Calculated properties

compound	symmetry	system	method	remark	result
titanium aluminum carbide Ti₂AlC	P6₃/mmc	interstitial Ru (Ruᵢ)	r2SCAN	-	magnetic moment on the Ru atom 0.0 Bohr magnetons; relaxation volume 8.8 Å3; closest Ru-Al contact 2.33 Å; closest Ru-Ti contact 2.60 Å
tantalum aluminum carbide Ta₂AlC	P6₃/mmc	Ru diffusion by exchange with a vacancy, occupying the Al lattice site, associated with a missing Al atom	r2SCAN	-	transition-state ruthenium magnetic moment 0.0 Bohr magnetons; saddle-point relaxation volume 0.1 Å3; minimum Ru-Al distance at the transition state 2.52 Å; minimum Ru-Ta distance at the transition state 2.53 Å
Cu	Fm-3m	solute Ru on the (111) surface, unreconstructed, with the B step (close-packed, with a triangular microfacet), on the vicinal (332) surface with terraces 11.7 Å wide, one Ru per 7.6 Å of step, with Ru in place of a top-layer Cu atom in the terrace's middle	PBEsol	-	magnetic moment on the Ru atom 0.0 Bohr magnetons
Mo	Im3̄m	ruthenium as a solute on the (110) face, unreconstructed vicinal (5 4 1̄) surface, steps along [11̄1], terrace width 11.5 Å, one Ru per 8.1 Å of step length, Ru substituting for a surface-layer Mo atom at the foot of the step	r2SCAN+rVV10 on rescaled PBEsol geometries	-	magnetic moment on the Ru atom 0.0 Bohr magnetons
substitutional ruthenium on an copper site in a-Cu₅₀Zr₅₀	-	averaged over the different sites	r2SCAN	a learned potential made the glass	local magnetic moment of Ru 0.0 Bohr magnetons; nearest-neighbour distance from Ru 2.55 Å
an extra Ru atom in amorphous Ti37Al27C36	-	relaxed from the largest voids, mean over sites	r2SCAN	a learned potential made the glass	magnetic moment of Ru at rest 0.0 Bohr magnetons; nearest-neighbour distance from Ru at its equilibrium position 2.13 Å